Formula & Case & Method & Remark & Result \\
\hline
addition MoO$_2$Br$_2$(g) + NH$_3$(g) → Mo(NH$_2$O)(OH)Br$_2$(g) & - & transition-state theory with Eckart tunneling on PBE0-D3(BJ)//ωB97X-D3(BJ) & not checked against measurements; part of the path wasn't followed, so the barrier may be higher; needs a change of spin, so may be far slower; may be far slower at low pressure & log10 of the rate constant in cm³ molecule⁻¹ s⁻¹ (100 °C, triplet path, high-pressure limit) -51.2; log10 of the rate constant in cm³ molecule⁻¹ s⁻¹ (200 °C, triplet path, high-pressure limit) -43.3; log10 of the rate constant in cm³ molecule⁻¹ s⁻¹ (300 °C, triplet path, high-pressure limit) -38.0; log10 of the rate constant in cm³ molecule⁻¹ s⁻¹ (400 °C, triplet path, high-pressure limit) -34.4 \\
a-SiO$_2$ with a surface OH coverage of 4.1 per nm² & reaction OH* + imidazole → N2C3H3* + H2O, cell footprint 1.45 nm² & ωB97M-V//r²SCAN+rVV10 & r2SCAN+rVV10 missed its lab check on barriers; one patch of a glass that a learned potential made; the adsorbed and transition states count from slightly different forms of the surface; the reference surface relaxed to a lower form; the slab has a lower form & activation barrier (from the adsorbed state) 2.17 eV \\
gaseous RuBr3⁺ & triplet, cation of: ruthenium tribromide & r²SCAN-D4//ωB97X-D3(BJ) & a ground state's spin is unsure & electronic energy of the quintet relative to the triplet 0.01 eV \\
antipolar Pbca polymorph of ZrO$_2$ co-substituted with lanthanum (12.5% of metal sites) and silicon (6.25% of metal sites) and compensated by oxygen vacancies (3.12% of oxygen sites) & no applied stress, one SQS realization with cell contents Zr$_{26}$La$_4$Si$_2$O$_{62}$ & HSE06 on r²SCAN+rVV10 geometries & not checked against measurements; the polar phase is strongly distorted & energy relative to the polar Pca21 phase 4.1 meV per formula unit \\
Al(CH3)3Cl* + RuCl3* -> Al(CH3)2Cl* + Ru(CH3)Cl3* on Al-terminated RuAl (100) & - & rev-vdW-DF2 & this method missed its lab check; an adsorbate has partly split; a bond is so stretched that an adsorbate may be little more than its pieces; close to its periodic image, so may depend on the cell's size; the barrier may be far too high, as the path may not begin at the reactant's lowest pose; only an estimate, as no saddle converged & activation barrier from the separately adsorbed reactants 1.14 eV \\
intermediate in the aqueous cleavage of the Si-O bond of Si(OH)2F-OSi(OH)3 (a cluster model of SiO2) by F⁻ with NH4⁺ & 3 further explicit waters, etchant at 1 mol/L, its parts already together, associative path; at this point: adduct & B3LYP-D4/C-PCM & - & Si-O distance (bond to the leaving group) 1.650 Å \\
2H-WSe$_2$ & As incorporated on the W sublattice (As$_{W}$) & r²SCAN+rVV10 with HSE06 band edges & such peaks were too low in GaN; this method missed its lab check on levels & emission peak if radiative (electron capture at charge 0) 0.91 eV \\
3-hexyne adsorbed on TiN(111), with a full layer of O in the places of the next N, and H on one O in three & adsorbed as the whole molecule, 0.62 per square nanometre & rev-vdW-DF2 & not checked against measurements; an idealized termination & adsorption energy (negative if bound) -0.78 eV \\